First-principles data

When Na5H4Cl (space group Immm) is calculated with r²SCAN+D4 (remark: doubtful: it includes the strain energy of another functional's geometry), the ΔH_f is -0.64 eV atom⁻¹. We ran PET-OMat-S (machine-learned potential) on Si4Ge2SnC (space group Cm, No. 8) and found that its ΔH_f is 0.39 eV atom⁻¹.